At the r2SCAN+rVV10 level, the (101̄0) face of 1T-molybdenum disulfide (remark: perhaps lowered by a distortion) shows a surface energy of 0.3 J/m².